DFT results

Calculations on intermetallic LaCuGa2Al (space group I-4m2, tetragonal) with PET-OMat-S (machine-learned potential) yield a cell volume per atom of 19.4 Å³ per atom.
With r2SCAN meta-GGA, we obtain for MgSbSe2Br (space group C2/m, monoclinic) (remark: without LO-TO splitting) a highest optical phonon frequency at Γ of 276 cm⁻¹.
With r2SCAN+D3(BJ)-ATM, we obtain for Bi3AsO4F4 (space group P1, triclinic) (remark: doubtful) a harmonic mean of the directional hole effective masses of 0.928 m_e.
With r2SCAN+SOC, we obtain for In3AlAs2P2 (space group Pmm2, orthorhombic) an alloy formation enthalpy from the Pmm2 parent compounds In3AlP4 and In3AlAs4 of 4.536 meV per atom.
With r2SCAN+D3(BJ), we obtain for titanium triselenide (space group P21/m, monoclinic) ([010]–[100] shear strain: +1.2%) (remark: without LO-TO splitting) a highest optical phonon frequency at Γ of 338 cm⁻¹.
Calculations on yttrium silver selenide (YAgSe2) (space group P3m1, trigonal) (same cell size and shape as YAgS2) with r2SCANh yield a calculated minimum direct band gap of 3.029 eV.
Calculations on lanthanum sulfide (space group P-3m1, trigonal) with HSE06 hybrid DFT yield a calculated minimum direct band gap of 3.155 eV. As measured, La2S3 (γ, Th3P4-defect structure, I-43d) has an optical gap of 2.9 eV.
Calculations on Nb2Ru2CN3 (space group P2/m) with DFT (PBEsol) yield a D(E) averaged from about 0.2 eV below to about 0.2 eV above E_F of 0.423 states/eV per atom, a Hill shear modulus of 123.6 GPa, a Hill-averaged Young's modulus of 328.5 GPa, a Poisson's ratio (Hill) of 0.329, a polycrystalline P-wave velocity of 7.324 km s⁻¹ and an aggregate shear-wave velocity V_S of 3.696 km s⁻¹.